| Crystal | Case | Theory | Remark | Nuclear quadrupole coupling constant C_Q of ¹⁷O [MHz] |
|---|---|---|---|---|
| InGaZnO4 (amorphous) | O atom (bonded to 1 In, 1 Ga and 2 Zn; to 1 In, 2 Ga and 1 Zn without the defect; 2.18 Å from the defect) at an O vacancy holding one H (charge +1; as H on metal; the missing O was bonded to 1 In, 1 Ga and 2 Zn; nearest metals Ga at 1.9 Å, Zn at 2.3 Å, Zn at 2.4 Å, In at 2.5 Å and Zn at 3.2 Å) | LAK on r2SCAN geometries | such values missed their lab check; a learned potential made the glass | 3.12 |